At the DFT (LDA) level, B2 MgAg (under biaxial strain of +3% in the (001) plane) (remark: doubtful: the k-mesh, or the interpolation on it, may be too coarse) shows a direction-averaged in-plane stress σip (positive for tension) of 3.105 GPa.